{"formula": "a free-standing (-111) film of 8 cation layers cut from monoclinic (P21/c) HfO2", "case": "in-plane lattice relaxed, with areas as cut, bare", "xc": "r2SCAN+rVV10", "remark": "this method missed its lab check", "deviation of the cation interplanar spacing d_1,2 from its bulk value (planes indexed from the surface, averaged over the two film surfaces) [%]": 0.8, "deviation of the cation interplanar spacing d_2,3 from its bulk value (planes indexed from the surface, averaged over the two film surfaces) [%]": 0.5, "deviation of the cation interplanar spacing d_3,4 from its bulk value (planes indexed from the surface, averaged over the two film surfaces) [%]": 0.4, "deviation of the cation interplanar spacing d_4,5 from its bulk value (planes indexed from the surface, averaged over the two film surfaces) [%]": 0.4}